Simulation summary

formula & space group & system & functional & remark & result \\
\hline
MgNi6Si6 & P6/mmm & (10-11) surface, ending in Mg over Si & DFT (r2SCAN) & - & work function 3.92 eV \\
Ca2MgO3 & #164 & O vacancy defect, Wyckoff position 2d (1/3, 2/3, 0.85) & r2SCAN with HSE06 band edges & further charges may be stable & transition level above valence band (+2/+1) 2.52 eV; transition level below conduction band (+2/+1) 3.21 eV; transition level above valence band (+1/0) 3.96 eV; transition level below conduction band (+1/0) 1.78 eV \\